Calculated properties

We ran N12-SX on cubic FrCsAgTlCl6 in F-43m, No. 216 and found that its calculated smallest direct gap is 0.534 eV.
We ran r2SCAN+rVV10 on CuPt-ordered In0.5Al0.5P in R3m, No. 160 and found that its volume is 22.8 Å³ per atom.
When tetragonal PbSe2 (lead diselenide) in I4/mcm, No. 140 is calculated with LDA, the lowest optical phonon at the zone centre (negative if imaginary) is -50.30 cm⁻¹.
When monoclinic Ta2Ru2NiCo3 in C2/m, No. 12 is calculated with PBEsol, the energy of formation is -0.23 eV per atom.
We ran HSE06 on orthorhombic SrO2 (strontium peroxide) in Immm, No. 71 and found that its calculated smallest direct gap is 4.426 eV.
We ran PBEsol on ZrTiZn4 in F-43m (+2.25% biaxial strain in the (001) plane) and found that its net moment is 0.34 μB per atom.
We ran r2SCAN on rutile SnO2 in P42/mnm (+1.5% biaxial strain in the (100) plane) and found that its lowest optical phonon at the zone centre (negative if imaginary) is 129.6 cm⁻¹.
We ran PBEsol on tetragonal Al3BN2P2 in P-4m2, No. 115 (under an applied pressure of 12 GPa) and found that its volume is 12.0 Å³ per atom.
We ran r2SCAN on tetragonal AgCu8 in I4/mmm, No. 139 (+1.6% biaxial strain parallel to (001)) (remark: without LO-TO splitting) and found that its top optical phonon is 249 cm⁻¹.
When tetragonal Ga7PSb6 in I-4m2, No. 119 is calculated with LDA, the energy of formation is -0.16 eV per atom.
When monoclinic Ag2Ga2SeSTe2 in C2, No. 5 (+1% biaxial strain in (001), no Poisson relaxation) is calculated with HSE06, the calculated smallest direct gap is 1.363 eV, the energy relative to the unstrained cell is 1.825 meV/atom and the mean in-plane stress, positive in tension is 1.060 GPa.
We ran HSE06 on cubic ordered ZnTe0.25Se0.75 in P-43m, No. 215 (remark: doubtful: it includes the strain energy of another functional's geometry) and found that its energy of mixing from ZnTe and ZnSe in the F-43m structure is 18.73 meV/atom.
When orthorhombic Y2WN4 in Fddd, No. 70 is calculated with DSH, the calculated smallest direct gap is 2.621 eV.
We ran MACE-MPA-0 (machine-learned potential) on tetragonal MgHf2Ti in P4/mmm, No. 123 and found that its elastic constant C44 is 67.22 GPa, its Poisson's ratio (Hill average) is 0.311, its longitudinal speed of sound in a polycrystal is 4.125 km/s, its transverse speed of sound in a polycrystal is 2.163 km/s and its elastic Debye temperature is 261.1 K.
We ran G0W0+BSE on orthorhombic BaSr5Si2O10 in Fmm2, No. 42 (-3.6% biaxial strain in (001), no Poisson relaxation) and found that its binding energy of the lowest direct exciton is 0.720 eV and its refractive index at 589 nm with excitons is 1.898.
When rhombohedral InGaAl2O6 in R-3, No. 148 is calculated with r2SCAN+D3(BJ), the energy of formation is -2.53 eV per atom.
When orthorhombic TiNi2 in Cmcm, No. 63 is calculated with r2SCAN+rVV10 (remark: doubtful: the average over energy may be far from the value at the Fermi level itself, and can even change the other way), the density of states within about 0.2 eV of the Fermi level is 0.853 states/eV per atom.
We ran r2SCAN+rVV10 on monoclinic Y2CoGa3 in Cm, No. 8 and found that its energy of formation is -0.59 eV per atom.
We ran PBEsol on tetragonal V5RhSi2 in P-4m2, No. 115 and found that its elastic constant C33 is 457.6 GPa, its elastic constant C44 is 117.5 GPa, its Poisson's ratio (Hill average) is 0.261, its longitudinal speed of sound in a polycrystal is 7.590 km/s, its transverse speed of sound in a polycrystal is 4.318 km/s and its elastic Debye temperature is 614.9 K.
When rhombohedral MgSbO3 in R-3, No. 148 is calculated with r2SCAN, the energy of formation is -1.95 eV per atom.
When cubic V6RuCo in Pm-3, No. 200 is calculated with HISS, the density of states within about 0.2 eV of the Fermi level is 0.488 states/eV per atom.
We ran rVV10 on monoclinic SnGe7As8Se8 in P2, No. 3 and found that its shear modulus (Hill average) is 13.80 GPa, its Young's modulus (Hill average) is 35.50 GPa, its highest zone-centre vibration of the computed cell is 290.3 cm⁻¹, its energy of mixing from GeAsSe and SnAsSe in the Pnna structure is 3.049 meV/atom and its Poisson's ratio (Hill average) is 0.286.
We ran HSE06 on tetragonal ScHfGa6 in P4/mmm, No. 123 and found that its volume is 17.1 Å³ per atom.
When orthorhombic InAlB2As4 in Pmm2, No. 25 is calculated with AM05, the volume is 19.4 Å³ per atom.